| Crystal | Space group | System | Theory | Result |
|---|---|---|---|---|
| Ag$_8$Cu$_7$Al | P3m1, no. 156 | [11-20] axis strained uniaxially by -1.5% | PET-OMat-S (machine-learned potential) | E$_{strained}$ − E$_{unstrained}$ 1.003 meV atom⁻¹; uniaxial normal stress (compression negative) -1.460 GPa |
| YScInN$_3$ | Imm2, no. 44 | -0.8% (001) biaxial strain | GGA-PBEsol | E$_{strained}$ − E$_{unstrained}$ 2.233 meV atom⁻¹; mean biaxial stress (tension positive) -3.184 GPa |
| HfZr$_2$N$_3$ | I4/mmm, no. 139 | +2% (100) biaxial strain | PET-MAD-S 1.6 (machine-learned potential) | E$_{strained}$ − E$_{unstrained}$ 12.11 meV atom⁻¹; mean biaxial stress (tension positive) 7.906 GPa |
| SrSi$_6$N$_8$ | Imm2, no. 44 | [001] axis strained uniaxially by -3% | r²SCAN | E$_{strained}$ − E$_{unstrained}$ 12.36 meV atom⁻¹; uniaxial normal stress (compression negative) -10.87 GPa |